Computed values

- monoclinic HfO2 in P21/c, C on O's site next to Y on Hf's site, in its lowest form at each charge: r²SCAN (remark: not checked against measurements) trap level E<sub>t</sub> − E<sub>v</sub> (2+/3+) 1.81 eV, pressure derivative of the (+3/+2) level position above the valence-band maximum -18 meV/GPa, pressure coefficient of the (+3/+2) transition level relative to the conduction band, as depth below the CBM 24 meV/GPa
- cubic Y2O3 in Ia-3, Fe on Y's site, on the 8a site with 6 O neighbours at a mean 2.28 Å: DD-RSH-CAM (remark: less sure for a partly filled d or f shell; the host's gap may be too wide; this method missed its lab check) trap level E<sub>t</sub> − E<sub>v</sub> (-/0) 4.65 eV, trap depth E<sub>c</sub> − E<sub>t</sub> (-/0) 2.43 eV